* orthorhombic Au2SnBi in #51: optPBE-vdW (remark: doubtful: it includes the strain energy of another functional's geometry) relative energy vs. Pmmn ordering 16.62 meV per atom
* monoclinic La2AsSe in #15: HSE06 (remark: doubtful: it includes the strain energy of another functional's geometry) relative energy vs. Pmmn ordering -5.027 meV per atom